Calculated properties

Q: What does DFT-r2SCAN give for tetragonal Nb$_4$VRh$_5$ (P4/mmm, no. 123) (+1.5% biaxial (001) strain at constant perpendicular cell length)?
A: The density of states within about 0.2 eV of the Fermi energy is 0.909 states/eV per atom and the average in-plane stress (tensile positive) is 7.224 GPa.

Task: estimate the DFT-PBEsol result for AuSn4InSb4 (P2) (-1.5% uniaxial strain along [001]).
Answer: longest Sb bond length in the first coordination shell 3.615 Å

Q: What does SevenNet-l3i5 (machine-learned potential) give for ScInS2 (R3m)?
A: The polycrystalline shear modulus in the Voigt-Reuss-Hill approximation is 17.48 GPa, the Hill-averaged Young's modulus is 46.37 GPa, the elastic stiffness c11 is 77.48 GPa, the elastic stiffness c12 is 26.25 GPa, the elastic stiffness c13 is 26.73 GPa and the elastic stiffness c33 is 87.32 GPa.

Task: estimate the DFT-PBEsol result for cubic antiperovskite Sr$_3$SnO.
Answer: volume per atom 26.4 A^3/atom

Task: estimate the LAK result for orthorhombic ordered In$_{1.5}$Al$_{0.5}$NAs (Pmm2, no. 25).
Answer: calculated E$_{gap}$ 0.00 eV

Task: estimate the optB88-vdW result for orthorhombic IrNi$_3$Cu$_4$ (Cmm2, no. 35).
Answer: net magnetization 0.11 μ_B/atom

Q: What does PET-OMAD-S (machine-learned potential) give for orthorhombic Y$_4$AuAsSe$_2$ (Imma, no. 74)?
A: The bulk modulus B is 78 GPa.

Q: What does DFT-HSE06 give for Ta (Im-3m) (+1.12% shear strain between [001] and [110])?
A: The density of states within about 0.2 eV of the Fermi energy is 1.072 states/eV per atom and the average v$_F$ is 7.070 10⁵ m/s.

Q: What does rVV10 give for monoclinic C$_{13}$H$_{10}$N$_4$Te$_5$ (C2, no. 5) ((010) plane strained biaxially by -1.5%)?
A: The directionally averaged hole effective mass (harmonic mean) is 1.216 mₑ, the energy difference ΔE with respect to the unstrained lattice is 0.775 meV per atom and the average in-plane stress (tensile positive) is -0.580 GPa.

Task: estimate the DFT-r2SCAN result for tetragonal CuAgCrO$_4$ (I$\bar{4}$, no. 82).
Answer: volume per atom 14.9 A^3/atom

Task: estimate the GW (G0W0 from HSE06) result for orthorhombic CTe$_2$ (Pbcn, no. 60) (1 GPa).
Answer: calculated minimum direct band gap 1.592 eV

Q: What does SevenNet-l3i5 (machine-learned potential) give for TiMn2Fe5 (I4/mmm)?
A: The min. optical phonon freq. at Γ (imag. as negative) is 93.63 cm^-1.